Simulation summary

| formula | symmetry | functional | result |
|---|---|---|---|
| Mn-Pd-Cu compound MnPd3Cu4 | No. 139 | r2SCAN meta-GGA | quadrupole coupling size (Cu) 9.23 MHz; highest NQR line (Cu) 4.71 MHz |
| C14H13NO3S | No. 2 | r2SCAN+rVV10 | quadrupole coupling size (S) 9.95 MHz; highest NQR line (S) 5.01 MHz |
| Mn2TaO5 | Cmcm | r2SCAN+U | quadrupole coupling size (Ta) 645 MHz; highest NQR line (Ta) 131 MHz |
| KNaI2 (potassium sodium iodide) | No. 166 | r2SCAN+rVV10 | quadrupole coupling size (Na) 0.275 MHz; highest NQR line (Na) 0.137 MHz; field gradient Vzz (I) -0.22 ×10²¹ V/m²; field gradient's asymmetry (I) 0.00; quadrupole coupling size (I) 3.64 MHz; highest NQR line (I) 1.09 MHz |
| HgZn2In2Cl6 | P-1 | r2SCAN+rVV10 | quadrupole coupling size (In) 91.1 MHz; highest NQR line (In) 14.3 MHz |
| SrPd2AuGe | P4/nmm | r2SCAN meta-GGA | quadrupole coupling size (Pd) 42.3 MHz; highest NQR line (Pd) 11.8 MHz; field gradient Vzz (Ge) 2.84 ×10²¹ V/m²; field gradient's asymmetry (Ge) 0.00; quadrupole coupling size (Ge) 13.5 MHz; highest NQR line (Ge) 2.24 MHz |
| Sc2MgC (scandium magnesium carbide) | No. 166 | r2SCAN meta-GGA | quadrupole coupling size (Mg) 6.08 MHz; highest NQR line (Mg) 1.82 MHz; field gradient Vzz (C) 0.58 ×10²¹ V/m²; field gradient's asymmetry (C) 0.00 |
| KAuZrTe3 | P21/m | r2SCAN+rVV10 | quadrupole coupling size (Zr) 19.8 MHz; highest NQR line (Zr) 5.89 MHz |
| SrLaMo2O8 (strontium lanthanum molybdenum oxide) | No. 82 | r2SCAN+U | quadrupole coupling size (La) 23.1 MHz; highest NQR line (La) 4.95 MHz |
| Ta-V-Pt compound TaVPt2 | No. 65 | r2SCAN meta-GGA | quadrupole coupling size (V) 1.88 MHz; highest NQR line (V) 0.389 MHz |
| SmTiGe (samarium titanium germanide) | No. 139 | r2SCAN meta-GGA | quadrupole coupling size (Ge) 1.69 MHz; highest NQR line (Ge) 0.282 MHz |
| CuMgTi(PO4)3 | No. 161 | r2SCAN meta-GGA | quadrupole coupling size (Mg) 4.98 MHz; highest NQR line (Mg) 1.50 MHz; field gradient Vzz (Ti) 0.22 ×10²¹ V/m²; field gradient's asymmetry (Ti) 0.00; quadrupole coupling size (Ti) 1.29 MHz; highest NQR line (Ti) 0.276 MHz |
| Ca3Ru4Si4 (calcium ruthenium silicide) | No. 217 | r2SCAN meta-GGA | quadrupole coupling size (Ru) 59.4 MHz; highest NQR line (Ru) 17.8 MHz; field gradient Vzz (Si) -3.82 ×10²¹ V/m²; field gradient's asymmetry (Si) 0.00 |
| Na4ThMo4O16 (sodium thorium molybdenum oxide) | No. 88 | r2SCAN meta-GGA | quadrupole coupling size (Th) 1395 MHz; highest NQR line (Th) 418 MHz; field gradient Vzz (Mo) 3.27 ×10²¹ V/m²; field gradient's asymmetry (Mo) 0.71; quadrupole coupling size (Mo) 1.74 MHz; highest NQR line (Mo) 0.482 MHz |
| BaMnP2O7 | P-1 | r2SCAN+U | quadrupole coupling size (Mn) 52.5 MHz; highest NQR line (Mn) 15.1 MHz |
| Ba-Pt-Ga compound Ba2Pt5Ga4 | No. 69 | r2SCAN meta-GGA | quadrupole coupling size (Ga) 34.8 MHz; highest NQR line (Ga) 17.9 MHz |
| C4H10ClNO | No. 2 | r2SCAN+rVV10 | quadrupole coupling size (N) 1.29 MHz; highest NQR line (N) 1.10 MHz; field gradient Vzz (Cl) -2.45 ×10²¹ V/m²; field gradient's asymmetry (Cl) 0.70; quadrupole coupling size (Cl) 4.84 MHz; highest NQR line (Cl) 2.61 MHz |
| BaSrAuGe2Si | No. 69 | r2SCAN meta-GGA | quadrupole coupling size (Sr) 11.6 MHz; highest NQR line (Sr) 1.86 MHz; field gradient Vzz (Ge) 6.77 ×10²¹ V/m²; field gradient's asymmetry (Ge) 0.74; quadrupole coupling size (Ge) 32.1 MHz; highest NQR line (Ge) 5.10 MHz |
| Sc2TiPd9 | P4/mmm | r2SCAN meta-GGA | quadrupole coupling size (Ti) 2.57 MHz; highest NQR line (Ti) 0.551 MHz |
| BaTaF7 (barium tantalum fluoride) | No. 11 | r2SCAN meta-GGA | quadrupole coupling size (Ta) 631 MHz; highest NQR line (Ta) 134 MHz |
| C10H6CaN4O4 | No. 141 | r2SCAN+rVV10 | quadrupole coupling size (O) 8.24 MHz; highest NQR line (O) 2.40 MHz; field gradient Vzz (N) -9.14 ×10²¹ V/m²; field gradient's asymmetry (N) 0.32; quadrupole coupling size (N) 4.52 MHz; highest NQR line (N) 3.75 MHz |
| SrPtAl | P4/nmm | r2SCAN meta-GGA | quadrupole coupling size (Al) 1.53 MHz; highest NQR line (Al) 0.458 MHz |
| Li2NbF6 (lithium niobium fluoride) | No. 162 | r2SCAN meta-GGA | quadrupole coupling size (Nb) 110 MHz; highest NQR line (Nb) 18.3 MHz; field gradient Vzz (F) 6.57 ×10²¹ V/m²; field gradient's asymmetry (F) 0.35 |
| YSc2Cu4Ge2Si2 | Immm | r2SCAN meta-GGA | quadrupole coupling size (Ge) 28.0 MHz; highest NQR line (Ge) 4.35 MHz; field gradient Vzz (Si) 2.70 ×10²¹ V/m²; field gradient's asymmetry (Si) 0.72 |